Within ωB97M-V//ωB97X-D3(BJ), the gas-phase dissociative electron attachment e⁻ + GeH3(OtBu) → GeH3⁻ + OtBu (remark: not checked against measurements) is found to have a thermochemical threshold at 0 K of 2.06 eV.
the gas-phase reaction HfCl4 + H2O → HfCl3(OH) + HCl was studied in PBE0-D3(BJ) (remark: not checked against measurements), where its ΔH_rxn at 298 K equals 16.1 kJ/mol and its ΔS_rxn at 298 K and 1 bar equals 18 J/(mol K).
SiH3Cl* → SiH3* + Cl* on C49 TiSi2(021) (Si-terminated, a < c < b setting) was studied in rev-vdW-DF2 (remark: this method missed its lab check; further bonds break past the saddle), where its activation energy from the adsorbed reactant equals 0.07 eV and its TS energy vs. gas-phase reactant equals -0.34 eV.
Within TASK, an O vacancy with 2 N in place of 2 O beside it near the interface of amorphous HfO2 on amorphous In2O3 (0.6 Å into the a-In2O3 from interface 1) (remark: one site in one model; a metastable level in HSE06; the glass itself may hold the carrier; includes a wider rearrangement of the stack; an unsure charge correction; the same calculation in HSE06 missed its lab check) is found to have a Fermi level above the amorphous In2O3 VBM at which charge states +2 and +1 have equal formation energy of 1.80 eV.